Computed values

When the aqueous [Rh(C$_3$H$_4$N$_2$)(OH)(H$_2$O)$_4$]²⁺ ion (octahedral, singlet, ligand bound by 1 ring N, protonated at ring N; ligand, in any protonation state: pyrazole) is calculated with ωB97M-V/SMD//B3LYP-D4 with no outer waters, the orbital energy of the HOMO is -9.890 eV, the ε$_{LUMO}$ (orbital may be diffuse) is -0.058 eV, the solvation free energy (continuum model) is -869.8 kJ mol⁻¹ and the magnitude of the dipole moment with the center of mass as origin is 6.26 D.
We ran ωB97M-V/SMD//B3LYP-D4 with no outer waters on aqueous [Hg(C3H4N2)2(H2O)2]²⁺ (distorted seesaw, singlet, ligand bound by 2 ring N, protonated at ring N ×2; ligand, in any protonation state: pyrazole) and found that its orbital energy of the HOMO is -10.248 eV, its ε$_{LUMO}$ (orbital may be diffuse) is 0.347 eV, its solvation free energy (continuum model) is -749.5 kJ mol⁻¹ and its magnitude of the dipole moment with the center of mass as origin is 6.09 D.
When the monocation [Hg(C$_5$H$_7$O$_2$)(H$_2$O)$_3$]⁺ in water solution (roughly seesaw, singlet, ligand bound by 1 C; ligand, in any protonation state: acetylacetonate) is calculated with ωB97M-V/SMD//B3LYP-D4 with no outer waters, the orbital energy of the HOMO is -9.849 eV, the ε$_{LUMO}$ (orbital may be diffuse) is -0.224 eV, the solvation free energy (continuum model) is -355.0 kJ mol⁻¹ and the magnitude of the dipole moment with the center of mass as origin is 11.84 D.
When the monocation [Hf(C$_4$H$_3$O$_6$)(H$_2$O)$_5$]⁺ in water solution (dodecahedral, singlet, ligand bound by 1 alcohol O and 2 carboxyl O, protonated at alcohol O; ligand, in any protonation state: L-tartrate) is calculated with ωB97M-V/SMD//B3LYP-D4 with no outer waters, the orbital energy of the HOMO is -9.761 eV, the ε$_{LUMO}$ (orbital may be diffuse) is 0.442 eV, the solvation free energy (continuum model) is -579.0 kJ mol⁻¹ and the magnitude of the dipole moment with the center of mass as origin is 31.72 D.
We ran ωB97M-V/SMD//B3LYP-D4 with no outer waters on the aqueous species WO$_2$(C$_2$H$_4$NO$_2$)(OH)$_2$⁻ (distorted octahedral, singlet, ligand bound by 1 O on N and 1 carbonyl O, protonated at amide N; ligand, in any protonation state: acetohydroxamate) and found that its orbital energy of the HOMO is -8.912 eV, its ε$_{LUMO}$ (orbital may be diffuse) is 0.953 eV, its solvation free energy (continuum model) is -343.6 kJ mol⁻¹ and its magnitude of the dipole moment with the center of mass as origin is 14.76 D.
We ran ωB97M-V/SMD//B3LYP-D4 with no outer waters on the aqueous [Mn(HNO$_3$)(OH)(H$_2$O)$_4$]²⁺ ion (octahedral, quintet, ligand bound by 1 O, protonated at O; ligand, in any protonation state: nitrate) and found that its orbital energy of the HOMO is -11.327 eV, its ε$_{LUMO}$ (orbital may be diffuse) is -2.125 eV, its solvation free energy (continuum model) is -1003.8 kJ mol⁻¹ and its magnitude of the dipole moment with the center of mass as origin is 19.47 D.
We ran ωB97M-V/SMD//B3LYP-D4 with no outer waters on the neutral complex [Mn(C$_6$H$_6$O$_7$)(H$_2$O)$_3$] in water (octahedral, sextet, ligand bound by 1 alcohol OH and 2 carboxyl O, protonated at carboxyl O and coordinated alcohol O; ligand, in any protonation state: citrate) and found that its orbital energy of the HOMO is -9.030 eV, its ε$_{LUMO}$ (orbital may be diffuse) is 0.507 eV, its solvation free energy (continuum model) is -301.7 kJ mol⁻¹ and its electric dipole moment is 28.78 D.
We ran ωB97M-V/SMD//B3LYP-D4 with no outer waters on the monocation [Zn(C$_3$H$_4$N$_2$)$_2$(OH)(H$_2$O)$_2$]⁺ in water solution (trigonal bipyramidal, singlet, ligand bound by 2 ring N, protonated at ring N ×2; ligand, in any protonation state: pyrazole) and found that its orbital energy of the HOMO is -9.872 eV, its ε$_{LUMO}$ (orbital may be diffuse) is 0.518 eV, its solvation free energy (continuum model) is -288.6 kJ mol⁻¹ and its magnitude of the dipole moment with the center of mass as origin is 8.05 D.
When aqueous [Sn(C2HO4)(H2O)3]⁺ (roughly square pyramidal, singlet, ligand bound by 2 carboxyl O, protonated at carboxyl O; ligand, in any protonation state: oxalate) is calculated with ωB97M-V/SMD//B3LYP-D4 with no outer waters, the orbital energy of the HOMO is -10.009 eV, the ε$_{LUMO}$ (orbital may be diffuse) is 0.221 eV, the solvation free energy (continuum model) is -352.9 kJ mol⁻¹ and the magnitude of the dipole moment with the center of mass as origin is 14.16 D.
When aqueous [WO2(C4H4O5)(OH)]⁻ (distorted octahedral, singlet, ligand bound by 1 alcohol O and 2 carboxyl O, protonated at carboxyl O; ligand, in any protonation state: L-malate) is calculated with ωB97M-V/SMD//B3LYP-D4 with no outer waters, the orbital energy of the HOMO is -9.929 eV, the ε$_{LUMO}$ (orbital may be diffuse) is 0.874 eV, the solvation free energy (continuum model) is -302.2 kJ mol⁻¹ and the magnitude of the dipole moment with the center of mass as origin is 9.26 D.
When aqueous [Ce(C5H7O2)2(H2O)4]⁺ (square antiprismatic, doublet, ligand bound by 4 carbonyl O; ligand, in any protonation state: acetylacetonate) is calculated with ωB97M-V/SMD//B3LYP-D4 with no outer waters, the orbital energy of the HOMO is -8.412 eV, the ε$_{LUMO}$ (orbital may be diffuse) is 0.363 eV, the solvation free energy (continuum model) is -339.8 kJ mol⁻¹ and the magnitude of the dipole moment with the center of mass as origin is 13.16 D.
When the aqueous species Ge(C$_2$H$_4$O$_2$)(OH)$_3$⁻ (trigonal bipyramidal, singlet, ligand bound by 2 alcohol O; ligand, in any protonation state: ethylene glycol) is calculated with ωB97M-V/SMD//B3LYP-D4 with no outer waters, the orbital energy of the HOMO is -9.458 eV, the ε$_{LUMO}$ (orbital may be diffuse) is 0.829 eV, the solvation free energy (continuum model) is -286.6 kJ mol⁻¹ and the magnitude of the dipole moment with the center of mass as origin is 4.38 D.
We ran ωB97M-V/SMD//B3LYP-D4 with no outer waters on the monocation [Co(H$_3$SiO$_4$)(OH)(H$_2$O)$_4$]⁺ in water solution (octahedral, singlet, ligand bound by 1 O, protonated at O ×3; ligand, in any protonation state: silicate) and found that its orbital energy of the HOMO is -10.512 eV, its ε$_{LUMO}$ (orbital may be diffuse) is -0.241 eV, its solvation free energy (continuum model) is -381.2 kJ mol⁻¹ and its magnitude of the dipole moment with the center of mass as origin is 13.66 D.
When [VF$_5$(OH)]²⁻ in aqueous solution (octahedral, S = 1/2) is calculated with ωB97M-V/SMD//B3LYP-D4 with no outer waters, the orbital energy of the HOMO is -9.593 eV, the ε$_{LUMO}$ (orbital may be diffuse) is -0.222 eV, the solvation free energy (continuum model) is -877.4 kJ mol⁻¹ and the magnitude of the dipole moment with the center of mass as origin is 2.93 D.
We ran ωB97M-V/SMD//B3LYP-D4 with no outer waters on the neutral complex [Mn(C$_2$H$_3$O$_2$)$_2$(H$_2$O)$_3$] in water (distorted octahedral, sextet, ligand bound by 3 carboxyl O; ligand, in any protonation state: acetate) and found that its orbital energy of the HOMO is -8.950 eV, its ε$_{LUMO}$ (orbital may be diffuse) is 0.609 eV, its solvation free energy (continuum model) is -157.5 kJ mol⁻¹ and its electric dipole moment is 11.60 D.
We ran ωB97M-V/SMD//B3LYP-D4 with no outer waters on aqueous [Cd(C6H5O2)(H2O)4]⁺ (distorted octahedral, singlet, ligand bound by 1 phenolic O and 1 phenolic OH, protonated at coordinated phenolic O; ligand, in any protonation state: catecholate) and found that its orbital energy of the HOMO is -7.737 eV, its ε$_{LUMO}$ (orbital may be diffuse) is 0.324 eV, its solvation free energy (continuum model) is -378.3 kJ mol⁻¹ and its magnitude of the dipole moment with the center of mass as origin is 17.95 D.
We ran ωB97M-V/SMD//B3LYP-D4 with no outer waters on the monocation [Co(C$_2$H$_4$NO$_2$)(OH)(H$_2$O)$_3$]⁺ in water solution (octahedral, singlet, ligand bound by 1 amine N and 1 carboxyl O; ligand, in any protonation state: glycinate) and found that its orbital energy of the HOMO is -10.333 eV, its ε$_{LUMO}$ (orbital may be diffuse) is 0.052 eV, its solvation free energy (continuum model) is -428.8 kJ mol⁻¹ and its magnitude of the dipole moment with the center of mass as origin is 17.66 D.
When the monocation [Mn(H$_2$PO$_4$)(OH)(H$_2$O)$_4$]⁺ in water solution (octahedral, quintet, ligand bound by 1 phosphoryl O, protonated at phosphoryl O ×2; ligand, in any protonation state: phosphate) is calculated with ωB97M-V/SMD//B3LYP-D4 with no outer waters, the orbital energy of the HOMO is -10.867 eV, the ε$_{LUMO}$ (orbital may be diffuse) is -1.171 eV, the solvation free energy (continuum model) is -401.9 kJ mol⁻¹ and the magnitude of the dipole moment with the center of mass as origin is 15.07 D.
We ran ωB97M-V/SMD//B3LYP-D4 with no outer waters on the monocation [Mn(C$_2$H$_7$NO)(OH)(H$_2$O)$_3$]⁺ in water solution (octahedral, sextet, ligand bound by 1 alcohol OH and 1 amine N, protonated at coordinated alcohol O; ligand, in any protonation state: ethanolamine) and found that its orbital energy of the HOMO is -8.333 eV, its ε$_{LUMO}$ (orbital may be diffuse) is 0.538 eV, its solvation free energy (continuum model) is -353.3 kJ mol⁻¹ and its magnitude of the dipole moment with the center of mass as origin is 11.75 D.